Relaxed structures from a DFT study of Pd at the coincidence interface of Ru(0001) with N-terminated TiN(111)

They can include metastable forms and reference structures, such as a clean host or a free molecule. Learned potentials proposed many of the starting structures, and made any amorphous part.

A periodic cell (N52PdRu95Ti39), relaxed in r2SCAN with the first 42 atoms held:
187
Lattice="10.8172 0 0 -5.4086 9.368 0 0 0 21.232" pbc="T T T"
Ti 9.142 0.447 17.533
Ti 2.053 4.12 17.533
Ti -0.006 6.266 17.526
Ti 2.904 6.96 17.526
Ti -2.039 8.423 17.533
Ti 0.849 9.133 17.526
Ti 4.146 1.973 17.613
Ti 7.047 2.635 17.568
Ti -0.863 3.334 17.613
Ti 4.995 4.84 17.568
Ti -2.886 5.515 17.568
Ti 5.872 7.684 17.613
Ti 1.249 1.207 17.658
N 6.658 4.33 18.434
N 5.812 1.442 18.498
N 8.687 2.13 18.496
N 3.737 3.673 18.496
N -1.236 5.042 18.498
N 4.58 6.506 18.498
N -3.269 7.188 18.496
N 1.652 5.78 18.646
N -0.401 7.94 18.646
N 2.496 8.638 18.646
N 2.963 0.699 18.653
N 0.832 2.946 18.653
N 5.36 9.345 18.653
Ru 1.287 4.35 20.306
Ru -1.457 8.971 20.306
Ru 3.917 9.037 20.306
Ru 2.669 1.918 20.371
Ru 5.381 1.933 20.412
Ru 8.085 2.048 20.424
Ru -0.076 2.082 20.371
Ru 3.967 4.235 20.424
Ru 6.658 4.33 20.426
Ru -1.445 4.423 20.412
Ru 2.571 6.641 20.393
Ru 5.22 6.634 20.412
Ru -2.897 6.708 20.424
Ru -0.116 6.714 20.393
Ru -4.254 8.991 20.371
Ru 1.291 9.004 20.393
Ru -0.109 0.437 1.208
Ru 2.59 0.42 1.212
Ru 5.293 0.416 1.224
Ru 8.011 0.431 1.21
Ru -1.441 2.777 1.239
Ru 1.257 2.768 1.21
Ru 3.948 2.754 1.241
Ru -2.816 5.113 1.248
Ru -0.089 5.109 1.221
Ru 2.6 5.107 1.21
Ru 5.306 5.105 1.248
Ru -4.176 7.466 1.238
Ru -1.462 7.457 1.212
Ru 1.247 7.455 1.208
Ru 3.947 7.47 1.229
Ru 6.659 2.775 1.25
Ru 1.251 4.333 3.342
Ru -0.11 6.676 3.341
Ru 2.598 6.672 3.341
Ru -1.461 9.01 3.343
Ru 3.943 9.021 3.344
Ru -0.103 1.993 3.358
Ru 2.6 1.984 3.36
Ru 5.31 1.984 3.359
Ru 8.006 1.994 3.354
Ru -1.46 4.342 3.356
Ru 3.953 4.328 3.364
Ru 6.655 4.331 3.362
Ru -2.816 6.672 3.352
Ru 5.293 6.668 3.358
Ru -4.17 9.014 3.366
Ru 1.247 9.016 3.351
Ru -0.111 0.428 5.499
Ru 2.594 0.434 5.5
Ru 5.297 0.432 5.523
Ru 7.998 0.431 5.51
Ru -1.464 2.765 5.496
Ru 1.236 2.772 5.496
Ru 3.941 2.779 5.501
Ru 6.641 2.776 5.506
Ru -2.813 5.107 5.505
Ru -0.111 5.11 5.515
Ru 2.591 5.118 5.503
Ru 5.308 5.118 5.505
Ru -4.158 7.459 5.495
Ru -1.458 7.457 5.51
Ru 1.238 7.458 5.505
Ru 3.951 7.46 5.526
Ru -0.114 1.989 7.602
Ru 2.589 1.997 7.607
Ru 5.293 2.001 7.648
Ru 7.975 2.002 7.633
Ru -1.474 4.325 7.643
Ru 1.245 4.329 7.61
Ru 3.965 4.359 7.64
Ru -2.809 6.648 7.629
Ru -0.104 6.672 7.643
Ru 2.58 6.683 7.619
Ru 5.317 6.662 7.626
Ru -4.164 9.014 7.613
Ru -1.472 9.017 7.614
Ru 3.937 9.031 7.619
Ru 6.647 4.332 7.675
Ru 1.236 9.006 7.664
Ru -0.067 0.408 9.663
Ru 7.97 0.408 9.723
Ru 2.621 0.485 9.66
Ru 5.279 0.467 9.709
Ru -1.509 2.667 9.684
Ru 1.183 2.776 9.652
Ru 3.874 2.867 9.687
Ru -0.145 5.084 9.694
Ru 2.528 5.142 9.68
Ru -4.024 7.458 9.692
Ru -1.42 7.474 9.671
Ru 6.574 2.736 9.777
Ru -2.744 5.062 9.785
Ru 5.322 5.162 9.793
Ru 1.187 7.45 9.755
Pd 3.987 7.471 9.759
N 6.67 4.326 11.325
N 5.854 1.427 11.481
N -1.232 5.091 11.479
N 1.665 5.799 11.473
N 4.561 6.452 11.546
N -0.378 7.941 11.45
N 2.474 8.656 11.492
N 10.787 0.025 11.623
N 2.92 0.691 11.632
N 8.779 2.167 11.581
N 0.867 2.91 11.633
N 3.738 3.575 11.585
N -3.342 7.241 11.589
Ti 7.525 0.969 12.549
Ti -0.389 1.718 12.519
Ti 2.516 2.378 12.513
Ti 5.428 3.088 12.501
Ti 8.361 3.881 12.492
Ti 0.431 4.603 12.54
Ti 3.312 5.266 12.534
Ti 6.216 6.009 12.485
Ti -1.658 6.776 12.532
Ti 4.133 8.163 12.538
Ti -3.776 8.897 12.511
Ti 4.602 0.232 12.555
Ti 1.26 7.461 12.582
N 4.172 1.934 13.848
N 7.073 2.659 13.814
N -0.836 3.376 13.845
N 5.009 4.805 13.821
N -2.908 5.523 13.812
N 0 6.253 13.827
N 2.92 6.971 13.834
N 5.832 7.684 13.849
N 0.837 9.14 13.835
N 9.16 0.477 13.859
N 1.251 1.208 13.898
N 2.076 4.093 13.859
N -2.067 8.42 13.855
Ti 5.825 1.428 15.042
Ti 8.733 2.166 15.042
Ti 3.748 3.616 15.043
Ti 6.666 4.327 15.006
Ti -1.225 5.058 15.038
Ti 1.67 5.796 15.044
Ti 4.568 6.506 15.038
Ti -3.314 7.208 15.04
Ti -0.394 7.916 15.045
Ti 2.477 8.648 15.047
Ti 0 0.003 15.077
Ti 2.923 0.728 15.073
Ti 0.828 2.895 15.075
N 7.497 0.965 16.242
N 5.408 3.128 16.213
N 8.328 3.849 16.214
N 3.326 5.289 16.239
N 6.245 6.016 16.212
N -1.66 6.739 16.241
N 4.582 0.247 16.258
N -0.402 1.688 16.287
N 2.492 2.398 16.285
N 0.419 4.573 16.257
N 1.251 7.453 16.267
N 4.163 8.172 16.257
N -3.747 8.905 16.285

A periodic cell (N52PdRu95Ti39), relaxed in r2SCAN with the first 42 atoms held:
187
Lattice="10.8172 0 0 -5.4086 9.368 0 0 0 21.232" pbc="T T T"
Ti 9.142 0.447 17.533
Ti 2.053 4.12 17.533
Ti -0.006 6.266 17.526
Ti 2.904 6.96 17.526
Ti -2.039 8.423 17.533
Ti 0.849 9.133 17.526
Ti 4.146 1.973 17.613
Ti 7.047 2.635 17.568
Ti -0.863 3.334 17.613
Ti 4.995 4.84 17.568
Ti -2.886 5.515 17.568
Ti 5.872 7.684 17.613
Ti 1.249 1.207 17.658
N 6.658 4.33 18.434
N 5.812 1.442 18.498
N 8.687 2.13 18.496
N 3.737 3.673 18.496
N -1.236 5.042 18.498
N 4.58 6.506 18.498
N -3.269 7.188 18.496
N 1.652 5.78 18.646
N -0.401 7.94 18.646
N 2.496 8.638 18.646
N 2.963 0.699 18.653
N 0.832 2.946 18.653
N 5.36 9.345 18.653
Ru 1.287 4.35 20.306
Ru -1.457 8.971 20.306
Ru 3.917 9.037 20.306
Ru 2.669 1.918 20.371
Ru 5.381 1.933 20.412
Ru 8.085 2.048 20.424
Ru -0.076 2.082 20.371
Ru 3.967 4.235 20.424
Ru 6.658 4.33 20.426
Ru -1.445 4.423 20.412
Ru 2.571 6.641 20.393
Ru 5.22 6.634 20.412
Ru -2.897 6.708 20.424
Ru -0.116 6.714 20.393
Ru -4.254 8.991 20.371
Ru 1.291 9.004 20.393
Ru -0.107 0.442 1.219
Ru 2.591 0.424 1.208
Ru 5.293 0.421 1.223
Ru 8.012 0.437 1.21
Ru -1.441 2.781 1.239
Ru 1.258 2.771 1.207
Ru 3.947 2.757 1.241
Ru -2.817 5.117 1.249
Ru -0.09 5.113 1.221
Ru 2.6 5.111 1.213
Ru -4.177 7.469 1.238
Ru -1.462 7.46 1.211
Ru 1.246 7.458 1.208
Ru 3.948 7.474 1.221
Ru 6.661 2.78 1.251
Ru 5.305 5.111 1.251
Ru 1.253 4.341 3.342
Ru -0.11 6.683 3.338
Ru 2.599 6.679 3.34
Ru -1.461 9.018 3.34
Ru 1.248 9.026 3.341
Ru 3.944 9.03 3.341
Ru -0.104 2.003 3.361
Ru 2.6 1.992 3.369
Ru 5.31 1.994 3.359
Ru 8.008 2.002 3.362
Ru 3.954 4.336 3.357
Ru 6.653 4.341 3.364
Ru -1.459 4.351 3.356
Ru -2.816 6.68 3.353
Ru 5.292 6.678 3.368
Ru -4.17 9.023 3.359
Ru -0.108 0.439 5.506
Ru 2.599 0.447 5.493
Ru 5.294 0.448 5.515
Ru 7.997 0.443 5.507
Ru -1.464 2.784 5.492
Ru 1.237 2.789 5.491
Ru 3.938 2.791 5.502
Ru 6.644 2.793 5.51
Ru -2.815 5.121 5.503
Ru -0.11 5.126 5.513
Ru 2.593 5.134 5.511
Ru 5.305 5.139 5.513
Ru -4.161 7.469 5.495
Ru -1.459 7.47 5.509
Ru 1.241 7.47 5.506
Ru 3.946 7.473 5.514
Ru -0.117 2.005 7.602
Ru 2.58 2.009 7.615
Ru 5.295 2.024 7.643
Ru 7.982 2.018 7.639
Ru -1.473 4.348 7.64
Ru 1.248 4.351 7.61
Ru 3.966 4.372 7.635
Ru -2.811 6.665 7.629
Ru -0.102 6.689 7.641
Ru 2.592 6.707 7.645
Ru -4.15 9.031 7.592
Ru -1.468 9.031 7.61
Ru 1.228 9.031 7.644
Ru 3.929 9.042 7.604
Ru 6.647 4.356 7.676
Ru 5.298 6.703 7.669
Pd -0.078 0.415 9.743
Ru 7.951 0.408 9.695
Ru 2.652 0.488 9.665
Ru 5.284 0.499 9.685
Ru -1.519 2.714 9.696
Ru 1.191 2.819 9.658
Ru 3.876 2.885 9.682
Ru -0.142 5.105 9.697
Ru 2.54 5.174 9.68
Ru -4.028 7.466 9.69
Ru -1.407 7.493 9.687
Ru 1.232 7.479 9.72
Ru 3.939 7.463 9.736
Ru 6.566 2.762 9.784
Ru -2.746 5.088 9.765
Ru 5.289 5.231 9.799
N 6.652 4.329 11.317
N 5.86 1.414 11.477
N -1.232 5.081 11.481
N 1.659 5.779 11.483
N 4.549 6.48 11.478
N -0.384 7.925 11.472
N 2.507 8.615 11.451
N 2.913 0.682 11.634
N 8.781 2.154 11.569
N 0.861 2.898 11.628
N 3.736 3.561 11.589
N -3.348 7.239 11.589
N 5.39 9.363 11.704
Ti 4.603 0.22 12.538
Ti 7.534 0.942 12.538
Ti -0.392 1.703 12.526
Ti 2.513 2.367 12.514
Ti 5.43 3.078 12.493
Ti 8.35 3.87 12.473
Ti 0.434 4.591 12.545
Ti 3.311 5.252 12.526
Ti 6.212 6.011 12.499
Ti -1.668 6.757 12.528
Ti -3.768 8.883 12.545
Ti 1.251 7.444 12.575
Ti 4.139 8.152 12.573
N 4.174 1.927 13.848
N 7.073 2.649 13.805
N -0.839 3.366 13.846
N 5.004 4.803 13.811
N -2.912 5.515 13.807
N 0 6.244 13.827
N 2.916 6.957 13.834
N 0.839 9.131 13.826
N 9.152 0.472 13.864
N 1.257 1.206 13.91
N 2.075 4.087 13.857
N 5.831 7.668 13.861
N -2.064 8.411 13.86
Ti 5.825 1.422 15.036
Ti 8.73 2.159 15.04
Ti 3.751 3.616 15.038
Ti 6.662 4.321 15.001
Ti -1.229 5.051 15.034
Ti 1.673 5.791 15.043
Ti 4.566 6.498 15.044
Ti -3.317 7.199 15.044
Ti -0.393 7.911 15.041
Ti 2.475 8.641 15.047
Ti 2.926 0.726 15.08
Ti 0.83 2.889 15.078
Ti 5.409 9.363 15.082
N 7.496 0.96 16.241
N 5.409 3.122 16.211
N 8.327 3.844 16.211
N 3.325 5.284 16.241
N 6.245 6.009 16.213
N -1.66 6.734 16.24
N 4.583 0.243 16.257
N -0.402 1.685 16.288
N 2.493 2.396 16.286
N 0.416 4.569 16.256
N 1.251 7.449 16.267
N 4.161 8.167 16.26
N -3.745 8.901 16.288

A periodic cell (N52PdRu95Ti39), relaxed in r2SCAN with the first 42 atoms held:
187
Lattice="10.8172 0 0 -5.4086 9.368 0 0 0 21.232" pbc="T T T"
Ti 9.142 0.447 17.533
Ti 2.053 4.12 17.533
Ti -0.006 6.266 17.526
Ti 2.904 6.96 17.526
Ti -2.039 8.423 17.533
Ti 0.849 9.133 17.526
Ti 4.146 1.973 17.613
Ti 7.047 2.635 17.568
Ti -0.863 3.334 17.613
Ti 4.995 4.84 17.568
Ti -2.886 5.515 17.568
Ti 5.872 7.684 17.613
Ti 1.249 1.207 17.658
N 6.658 4.33 18.434
N 5.812 1.442 18.498
N 8.687 2.13 18.496
N 3.737 3.673 18.496
N -1.236 5.042 18.498
N 4.58 6.506 18.498
N -3.269 7.188 18.496
N 1.652 5.78 18.646
N -0.401 7.94 18.646
N 2.496 8.638 18.646
N 2.963 0.699 18.653
N 0.832 2.946 18.653
N 5.36 9.345 18.653
Ru 1.287 4.35 20.306
Ru -1.457 8.971 20.306
Ru 3.917 9.037 20.306
Ru 2.669 1.918 20.371
Ru 5.381 1.933 20.412
Ru 8.085 2.048 20.424
Ru -0.076 2.082 20.371
Ru 3.967 4.235 20.424
Ru 6.658 4.33 20.426
Ru -1.445 4.423 20.412
Ru 2.571 6.641 20.393
Ru 5.22 6.634 20.412
Ru -2.897 6.708 20.424
Ru -0.116 6.714 20.393
Ru -4.254 8.991 20.371
Ru 1.291 9.004 20.393
Ru -0.107 0.436 1.21
Ru 2.594 0.419 1.21
Ru 5.293 0.416 1.223
Ru 8.014 0.43 1.212
Ru -1.44 2.775 1.244
Ru 1.258 2.767 1.21
Ru 3.95 2.752 1.243
Ru -0.088 5.106 1.222
Ru 2.601 5.106 1.212
Ru -4.174 7.464 1.244
Ru -1.46 7.456 1.212
Ru 1.248 7.453 1.21
Ru 3.949 7.469 1.223
Ru 6.662 2.774 1.252
Ru -2.814 5.112 1.252
Ru 5.307 5.105 1.252
Ru 1.255 4.331 3.343
Ru -0.105 6.672 3.346
Ru 2.601 6.669 3.346
Ru -1.456 9.007 3.343
Ru 1.251 9.014 3.346
Ru 3.948 9.017 3.343
Ru -0.101 1.992 3.358
Ru 2.605 1.982 3.359
Ru 5.313 1.978 3.361
Ru 8.011 1.988 3.356
Ru -1.452 4.341 3.361
Ru 3.954 4.327 3.356
Ru 6.658 4.33 3.368
Ru -2.81 6.671 3.355
Ru 5.293 6.669 3.36
Ru -4.166 9.011 3.358
Ru -0.103 0.421 5.493
Ru 2.603 0.431 5.494
Ru 5.298 0.429 5.523
Ru 8.008 0.422 5.513
Ru -1.458 2.764 5.507
Ru 1.242 2.77 5.494
Ru 3.949 2.772 5.507
Ru 6.647 2.769 5.479
Ru -2.804 5.104 5.48
Ru -0.102 5.105 5.524
Ru 2.596 5.114 5.512
Ru 5.308 5.119 5.479
Ru -4.157 7.453 5.508
Ru -1.453 7.454 5.512
Ru 1.248 7.453 5.511
Ru 3.956 7.458 5.523
Ru -0.103 1.978 7.605
Ru 2.592 1.99 7.605
Ru 7.983 1.99 7.633
Ru 1.257 4.325 7.621
Ru 3.968 4.35 7.633
Ru -2.798 6.648 7.633
Ru -0.092 6.666 7.649
Ru -4.153 9.018 7.605
Ru -1.464 9.007 7.622
Ru 1.237 9.004 7.65
Ru 3.952 9.023 7.623
Ru 5.306 1.988 7.663
Ru -1.458 4.33 7.662
Pd 6.657 4.329 7.722
Ru 2.598 6.685 7.65
Ru 5.303 6.669 7.663
Ru -0.068 0.378 9.662
Ru 5.279 0.446 9.704
Ru 7.993 0.375 9.686
Ru 2.624 0.479 9.662
Ru -1.498 2.659 9.678
Ru 1.191 2.763 9.662
Ru 3.879 2.858 9.677
Ru -0.111 5.077 9.703
Ru 2.562 5.148 9.685
Ru -4.048 7.469 9.678
Ru -1.407 7.465 9.684
Ru 1.245 7.452 9.737
Ru 3.982 7.465 9.707
Ru 6.565 2.684 9.919
Ru -2.69 5.072 9.919
Ru 5.276 5.232 9.922
N 6.659 4.328 11.266
N 5.852 1.435 11.476
N -1.248 5.079 11.477
N 1.649 5.786 11.467
N 4.555 6.477 11.477
N -0.39 7.942 11.465
N 2.495 8.628 11.465
N 10.784 0.019 11.631
N 2.921 0.69 11.631
N 8.786 2.18 11.579
N 0.863 2.913 11.631
N 3.733 3.561 11.579
N -3.359 7.248 11.578
Ti 7.538 0.956 12.52
Ti -0.39 1.713 12.509
Ti 2.508 2.375 12.51
Ti 5.407 3.093 12.54
Ti 8.356 3.864 12.541
Ti 3.3 5.255 12.519
Ti 6.217 6.034 12.54
Ti -1.675 6.779 12.521
Ti -3.776 8.902 12.509
Ti 4.605 0.232 12.554
Ti 0.419 4.6 12.554
Ti 1.251 7.453 12.578
Ti 4.137 8.159 12.555
N 4.171 1.936 13.846
N 7.073 2.656 13.81
N -0.842 3.373 13.847
N 5.002 4.808 13.81
N -2.916 5.526 13.81
N -0.007 6.255 13.824
N 2.916 6.963 13.825
N 5.829 7.681 13.846
N 0.841 9.14 13.825
N 9.156 0.474 13.852
N 1.25 1.208 13.899
N 2.071 4.095 13.852
N -2.068 8.421 13.853
Ti 5.832 1.43 15.038
Ti 8.728 2.162 15.038
Ti 3.746 3.622 15.038
Ti 6.659 4.33 15.018
Ti -1.235 5.064 15.037
Ti 1.671 5.798 15.041
Ti 4.56 6.496 15.037
Ti -3.316 7.206 15.038
Ti -0.394 7.915 15.042
Ti 2.473 8.646 15.042
Ti 2.925 0.734 15.072
Ti 0.821 2.896 15.072
Ti 5.411 9.361 15.072
N 7.497 0.96 16.242
N 5.407 3.126 16.214
N 8.326 3.848 16.214
N 3.321 5.289 16.241
N 6.242 6.016 16.214
N -1.659 6.742 16.242
N 4.581 0.247 16.255
N -0.402 1.684 16.285
N 2.488 2.399 16.285
N 0.416 4.573 16.254
N 1.249 7.453 16.265
N 4.161 8.171 16.255
N -3.746 8.908 16.285

A slab (N52PdRu95Ti39), relaxed in r2SCAN with the first 42 atoms held:
187
Lattice="10.8172 0 0 -5.4086 9.368 0 0 0 32.32" pbc="T T F"
Ti 9.144 0.447 12.426
Ti 2.055 4.119 12.426
Ti -0.004 6.265 12.419
Ti 2.906 6.959 12.419
Ti -2.037 8.423 12.426
Ti 0.85 9.132 12.419
Ti 4.148 1.972 12.506
Ti 7.049 2.635 12.461
Ti -0.861 3.333 12.506
Ti 4.997 4.84 12.461
Ti -2.885 5.514 12.461
Ti 5.874 7.683 12.506
Ti 1.251 1.207 12.551
N 6.66 4.33 13.327
N 5.814 1.442 13.391
N 8.689 2.129 13.389
N 3.739 3.672 13.389
N -1.234 5.041 13.391
N 4.582 6.506 13.391
N -3.267 7.187 13.389
N 2.965 0.698 13.546
N 0.834 2.946 13.546
N 1.654 5.78 13.539
N -0.399 7.939 13.539
N 2.498 8.637 13.539
N 5.362 9.345 13.546
Ru 1.289 4.349 15.199
Ru -1.455 8.971 15.199
Ru 3.919 9.037 15.199
Ru 2.671 1.917 15.264
Ru 5.382 1.933 15.306
Ru 8.087 2.047 15.318
Ru -0.074 2.081 15.264
Ru 3.969 4.234 15.318
Ru 6.66 4.33 15.319
Ru -1.444 4.422 15.306
Ru 2.573 6.64 15.287
Ru 5.222 6.634 15.306
Ru -2.895 6.707 15.318
Ru -0.114 6.713 15.287
Ru -4.252 8.99 15.264
Ru 1.293 9.004 15.287
N 0.007 0.008 6.517
N 2.911 0.729 6.517
N 5.824 1.448 6.505
N 8.743 2.166 6.507
N 0.835 2.884 6.517
N 3.744 3.607 6.507
N 6.659 4.33 6.498
N -1.244 5.047 6.505
N 1.667 5.767 6.502
N 4.581 6.494 6.505
N -3.326 7.216 6.507
N -0.417 7.935 6.502
N 2.502 8.655 6.503
Ti 1.251 7.452 7.243
Ti 4.575 0.246 7.26
Ti 7.489 0.969 7.253
Ti -0.414 1.687 7.272
Ti 2.499 2.409 7.272
Ti 5.411 3.131 7.252
Ti 8.322 3.848 7.252
Ti 0.421 4.567 7.26
Ti 3.334 5.292 7.253
Ti 6.245 6.011 7.252
Ti -1.662 6.728 7.253
Ti 4.165 8.176 7.26
Ti -3.741 8.893 7.272
N 9.162 0.487 8.803
N 1.251 1.207 8.825
N 4.157 1.929 8.804
N 7.078 2.651 8.793
N -0.827 3.362 8.804
N 2.08 4.084 8.803
N 4.997 4.807 8.793
N -2.913 5.531 8.793
N 0.001 6.249 8.787
N 2.918 6.971 8.787
N 5.832 7.698 8.804
N -2.081 8.418 8.803
N 0.834 9.136 8.787
Ti 0.008 0.006 9.946
Ti 2.913 0.732 9.946
Ti 5.809 1.436 9.916
Ti 8.737 2.157 9.917
Ti 0.833 2.884 9.946
Ti 3.74 3.617 9.917
Ti 6.66 4.33 9.888
Ti -1.226 5.04 9.916
Ti 1.672 5.783 9.904
Ti 4.578 6.514 9.916
Ti -3.314 7.215 9.917
Ti -0.405 7.922 9.904
Ti 2.486 8.652 9.905
N 4.578 0.24 11.142
N 7.492 0.962 11.126
N 5.406 3.124 11.11
N 8.33 3.847 11.11
N 0.425 4.571 11.142
N 3.327 5.293 11.126
N 6.242 6.018 11.11
N -1.657 6.735 11.126
N 1.251 7.452 11.138
N 4.159 8.178 11.142
N -0.404 1.688 11.176
N 2.495 2.399 11.176
N -3.747 8.902 11.176
Ru -0.105 0.438 17.336
Ru 2.595 0.418 17.336
Ru 5.296 0.415 17.345
Ru 8.017 0.431 17.335
Ru 1.262 2.766 17.337
Ru -0.086 5.107 17.348
Ru 2.604 5.103 17.337
Ru -1.459 7.457 17.337
Ru 1.251 7.454 17.335
Ru 3.949 7.469 17.347
Ru -1.435 2.777 17.363
Ru 3.953 2.75 17.363
Ru 6.665 2.775 17.378
Ru -2.814 5.112 17.372
Ru 5.309 5.102 17.372
Ru -4.173 7.465 17.364
Ru -0.096 1.993 19.491
Ru 2.606 1.982 19.49
Ru 5.316 1.984 19.485
Ru 8.016 1.995 19.484
Ru -1.453 4.338 19.494
Ru 1.258 4.328 19.472
Ru 3.961 4.322 19.496
Ru 6.661 4.329 19.495
Ru -2.811 6.672 19.484
Ru -0.103 6.672 19.466
Ru 2.605 6.669 19.466
Ru 5.301 6.667 19.484
Ru -4.163 9.015 19.49
Ru -1.456 9.009 19.472
Ru 1.254 9.017 19.477
Ru 3.954 9.02 19.471
Ru -0.104 0.428 21.638
Ru 2.606 0.428 21.638
Ru 5.304 0.427 21.638
Ru 8.016 0.427 21.634
Ru -1.45 2.767 21.636
Ru 1.251 2.772 21.636
Ru 3.954 2.764 21.636
Ru 6.661 2.768 21.647
Ru -2.808 5.116 21.64
Ru -0.1 5.114 21.639
Ru 2.602 5.113 21.635
Ru 5.31 5.115 21.641
Ru -4.158 7.454 21.632
Ru -1.45 7.457 21.629
Ru 1.251 7.456 21.629
Ru 3.953 7.455 21.633
Ru -0.094 1.989 23.771
Ru 2.595 1.988 23.77
Ru 5.318 1.994 23.752
Ru 8.003 1.995 23.752
Ru -1.457 4.329 23.772
Ru 1.25 4.333 23.762
Ru 3.959 4.328 23.772
Ru 6.659 4.319 23.755
Ru -2.802 6.681 23.768
Ru -0.1 6.673 23.763
Ru 2.601 6.672 23.763
Ru 5.303 6.681 23.769
Ru -4.158 9.016 23.76
Ru -1.459 9.009 23.767
Ru 1.251 9.02 23.77
Ru 3.958 9.009 23.767
Ru -0.092 0.426 25.812
Ru 2.595 0.424 25.813
Ru 5.29 0.403 25.812
Ru 8.032 0.402 25.812
Ru -1.42 2.765 25.812
Ru 1.251 2.773 25.813
Ru 3.925 2.762 25.812
Ru -2.795 5.144 25.811
Ru -0.096 5.118 25.815
Ru 2.598 5.115 25.813
Ru 5.297 5.143 25.811
Ru 1.251 7.449 25.812
Ru -4.157 7.463 25.809
Ru -1.448 7.454 25.81
Ru 3.95 7.452 25.81
Pd 6.661 2.77 25.997
